Mo on Si's site near the interface of amorphous SiO2 on monolayer MoS2, 5.3 Å into the amorphous SiO2 from interface 2, at a site bonded to 4 O
functional: HSE06+D3(BJ)
remark: one site in one model; shallow levels aren't counted
charge state of lowest formation energy for E_F at the MoS₂ monolayer VBM: 1 e
q_stable (E_F = E_CBM of monolayer MoS₂): 0.00 e